Calculated properties

We ran DFT-LDA on the SnGe2 (001) surface (space group No. 141) (hydrogen-terminated film, 4.5 Å thick) and found that its surface energy relative to the bulk and H2 molecules is 0.168 J/m².